1. InCuS$_2$ (R$\bar{3}$m, No. 166): PBE Fermi velocity averaged over the Fermi surface 3.619 10⁵ m/s
2. PtMn$_3$ (P$\bar{4}$m2, No. 115), -1.5% equibiaxial strain in (001): PBEsol N(E) within ~0.4 eV of E$_F$ 1.071 states/eV per atom, largest local magnetic moment (spin contribution) 2.533 μ_B, total energy per atom referenced to zero strain 5.624 meV/atom, mean in-plane normal stress in the tension-positive convention -4.837 GPa; vs measured: unstrained PtMn3 (Cu3Au type, Pm-3m): ordered moment = 3 μB (for Mn, 77 K, atomically ordered)
3. Ni$_3$PdGe$_4$ (Pm, No. 6), -3% [100] uniaxial strain: PBEsol V/N 13.7 Å³ per atom
4. θ-Ni$_2$Si (P6$_3$/mmc, No. 194), 6 GPa: LDA N(E) within ~0.2 eV of E$_F$ 0.529 states/eV per atom
5. Sb$_2$Se$_2$Te, sheet: r2SCAN conduction band minimum below the vacuum level 4.66 eV
6. Cs-I, -3% equibiaxial strain in (111): LDA computed bandgap 0.00 eV; vs measured: unstrained Cs (bcc, Im-3m): band gap = 0 eV (a metal, no gap)
7. LiPtSc$_2$ (Fm$\bar{3}$m, No. 225): PBE N(E) within ~0.2 eV of E$_F$ 0.751 states/eV per atom, Fermi velocity averaged over the Fermi surface 2.342 10⁵ m/s
8. TaSi$_5$C$_5$Sn (Cm, No. 8): PBEsol V/N 12.7 Å³ per atom